{"compound": "copper", "space_group": "Fm-3m", "system": "solute element Si at the (100)-oriented free surface, surface: vicinal (9 -1 1), unreconstructed, step direction: [011], terrace width: 11.4 Å, coverage: 1 Si per 7.6 Å of step, site: step-attached adatom", "method": "DFT-PBEsol", "Δz above the unrelaxed step-edge atoms [Å]": -0.27, "signed horizontal distance from the ideal, unrelaxed step edge (downhill positive) [Å]": 2.42, "minimum Si-Cu distance [Å]": 2.33}
{"compound": "ruthenium metal", "space_group": "P63/mmc", "system": "solute element Cu at the (0001)-oriented free surface, copper replacing a surface-layer ruthenium atom at the foot of a close-packed B step with a triangular microfacet, one solute per 8.1 Å of step, on unreconstructed vicinal (01-19) with terraces of mean width 10.5 Å separated by alternating A and B steps", "method": "DFT-PBEsol", "Δz above the unrelaxed step-edge atoms [Å]": -2.10, "signed horizontal distance from the ideal, unrelaxed step edge (downhill positive) [Å]": 0.83, "minimum Cu-Ru distance [Å]": 2.58}
{"compound": "molybdenum", "space_group": "Im-3m", "system": "solute element Ag at the (110)-oriented free surface, surface: vicinal (5 4 -1), unreconstructed, step direction: [1-11], terrace width: 11.5 Å, coverage: 1 Ag per 8.1 Å of step, site: step-attached adatom", "method": "DFT-PBEsol", "Δz above the unrelaxed step-edge atoms [Å]": 0.00, "signed horizontal distance from the ideal, unrelaxed step edge (downhill positive) [Å]": 2.55, "minimum Ag-Mo distance [Å]": 2.69}